We ran DFT-r2SCAN on the (011) surface of Yb2NiCdSn2 [Pmc21] (remark: on the Yb2NiSn side of (011), N next to Yb, H to Ni and Yb) and found that its barrier to splitting adsorbed NH3 in r2SCAN is 0.68 eV, its transition-state energy for splitting NH3 in r2SCAN is -0.32 eV and its energy of NH3's fragments side by side in r2SCAN is -1.43 eV.
We ran DFT-r2SCAN on the (101̄4) rhombohedral CaTaN₂ surface [R3̄m, rhombohedral] (remark: on (10−14), N next to Ca, H to Ca and N) and found that its barrier to splitting adsorbed NH3 in r2SCAN is 0.47 eV and its transition-state energy for splitting NH3 in r2SCAN is -0.14 eV.
We ran DFT-r2SCAN on the (101̄1) rhombohedral Ga₄Al₁₂GeAs₁₅ surface [R3m, rhombohedral] (remark: on the Al4GeAs3 side of (10−11), N next to Al, H to Ge) and found that its barrier to splitting adsorbed NH3 in r2SCAN is 1.16 eV, its transition-state energy for splitting NH3 in r2SCAN is -0.47 eV and its energy of NH3's fragments side by side in r2SCAN is -0.91 eV.
When the (0 0 1) tetragonal La₅CTe₄ surface [I4/m, tetragonal] is calculated with DFT-r2SCAN (remark: on (001), N next to La, H to C and La), the barrier to splitting adsorbed NH3 in r2SCAN is 0.42 eV and the transition-state energy for splitting NH3 in r2SCAN is -0.43 eV.